{"compound": "trigonal PbSi5C3Ge3", "space_group": "P3m1", "method": "DFT (PBEsol)", "atomic volume [Å³ per atom]": 15}
{"compound": "tetragonal ZnSnO2", "space_group": "P4/nmm", "method": "PBE+D3(BJ)", "formation enthalpy [eV atom⁻¹]": -1.2}